Computed values

Q: What does r²SCAN give for the (001) surface plane of DyScSb (space group #129)?
A: The ΔE_O* (r2SCAN) is -1.822 eV.

Task: estimate the PBEsol result for the (001) surface of Y4Se3S2 (space group C2/m).
Answer: work function φ 3.7 eV

Q: What does r²SCAN give for Ag2GaAlTe4 (space group I-4)?
A: The V/N is 31 Å³/atom.

Task: estimate the r²SCAN result for Ce3Pd4Si4 (space group #71).
Answer: density 7.31 g/cc, energy above the convex hull of competing phases 0 meV/atom, energy of cohesion 5.22 eV/atom and Fermi-level density of states 0.90 per eV per atom

Task: estimate the r²SCAN result for ScZr8Nb7C16 (space group P-1).
Answer: ΔE_f -0.9 eV/atom

Task: estimate the r²SCAN result for Mg16TaNb31O96 (space group #1).
Answer: density 5.06 g/cc, energy above the convex hull of competing phases 0 meV/atom and energy of cohesion 6.52 eV/atom

Q: What does r²SCAN+rVV10 give for orthorhombic Zr3N4?
A: The density is 6.34 g/cc, the energy above the convex hull of competing phases is -37 meV/atom and the energy of cohesion is 7.18 eV/atom.
As measured, Zr3N4 (cubic (c-Zr3N4), I-43d) has a density of 7.15 g/cm³.

Task: estimate the r²SCAN+rVV10 result for YF3 (space group #165).
Answer: net magnetization 0.0 μ_B/atom

Task: estimate the HSEsol result for Ga27As26N (space group #1).
Answer: ΔE_f -0.4 eV/atom

Q: What does r²SCAN give for ZrNbCu (space group #129)?
A: The V/N is 18 Å³/atom.

Task: estimate the r²SCAN result for CsRu2As2 (space group #139).
Answer: V/N 24 Å³/atom

Task: estimate the r²SCAN+rVV10 result for Ca2InN (space group #63).
Answer: net magnetization 0.0 μ_B/atom

Task: estimate the r²SCAN result for the (001) surface plane of inverse spinel MgGa2O4 (space group #74).
Answer: surface energy σ 1.5 J/m^2

Task: estimate the HSE06 result for MgAl6O10 (space group #8).
Answer: V/N 9 Å³/atom

Q: What does r²SCAN give for the (001) surface plane of NbVP (space group #62)?
A: The surface energy σ is 2.5 J/m^2.

Q: What does r²SCANh give for Zn12GeSi5O24 (space group #1)?
A: The net magnetization is 0.0 μ_B/atom.

Task: estimate the r²SCAN result for neutral V_Ti in Ti6AlSi (space group #187).
Answer: M_tot(with vacancy) − M_tot(pristine) 1 μ_B

Task: estimate the r²SCAN result for BiMgO3 (space group #146).
Answer: net magnetization 0.0 μ_B/atom

Q: What does r²SCAN+rVV10 give for Pd3Te2 (space group Cmcm)?
A: The B_0 is 122 GPa.

Q: What does r²SCAN give for Tb2Ta2C3 (space group #12) (remark: 4f moments left out)?
A: The net magnetization is 0.0 μ_B/atom.

Task: estimate the r²SCAN result for the (101) surface plane of NdAlGe (space group #109).
Answer: surface energy σ 1.2 J/m^2

Task: estimate the r²SCAN+rVV10 result for the (10-10) surface plane of K2Si (space group #166).
Answer: surface energy σ 0.3 J/m^2

Q: What does r²SCAN give for the (010) surface plane of Ba2Lu2O5 (space group #55)?
A: The ionization potential (IP) is 3.9 eV.

Task: estimate the LDA result for the (0001) surface plane of Zr5Sn3 (space group #193).
Answer: surface energy σ 1.8 J/m^2